According to evGW0@PBEsol, monoclinic Sc2InAlN4 (space group P2/m, monoclinic) (+1.2% strain applied along the [100] axis) has a calculated band gap of 2.81 eV.

At the hybrid DFT (HSE06) level, orthorhombic BN (space group Fmm2, orthorhombic) ((010) biaxial strain, ε = -1%) shows a calculated band gap of 4.68 eV. In the lab, unstrained BN (phase not stated) shows a band gap of 6.0 eV (indirect).

At the r²SCAN+rVV10 level, Lu3InN (space group Pm-3m) (on the lattice of Sc3InN) shows a calculated band gap of 0.00 eV.

According to B3PW91, tetragonal Sr3Sc2O5Se (space group P4/mmm, tetragonal) has a calculated band gap of 4.62 eV.

At the PBE0-1/3 level, orthorhombic Hg4Se3Te (space group Pmm2, orthorhombic) (remark: doubtful: the k-points may have missed a band edge, or a crossing of bands) shows a calculated band gap of 0.37 eV.

At the DFT (r2SCAN) level, monoclinic AgSeO3 (space group P21/m, monoclinic) (+4.5% (001) biaxial strain, out-of-plane dimension fixed) (remark: doubtful: two programs disagree under PBEsol) shows a calculated band gap of 0.93 eV.

At the PBE0 level, tetragonal Be2Hg2ZnS5 (space group I-4m2, tetragonal) shows a calculated band gap of 2.75 eV.

At the HSE12 level, orthorhombic Pb2AlNbO6 (space group Pmm2, orthorhombic) shows a calculated band gap of 3.26 eV.

According to HISS, Hf2InC MAX phase (space group P63/mmc, hexagonal) (under 16 GPa pressure) has a calculated band gap of 0.00 eV. In the lab, Hf2InC (211 MAX phase, P63/mmc) at ambient pressure shows a band gap of 0 eV (a metal, no gap).

According to DFT (LDA), MgNi2Al (space group P4/mmm) (+2.25% uniaxial strain along [110]) has a calculated band gap of 0.00 eV.

At the DD-RSH-CAM level, chalcopyrite MgSnP2 (+2.4% strain applied along the [110] axis) shows a calculated band gap of 2.03 eV.

At the evGW0@r²SCAN level, orthorhombic Au3TaSe2Te2 (space group Cmm2, orthorhombic) shows a calculated band gap of 1.41 eV.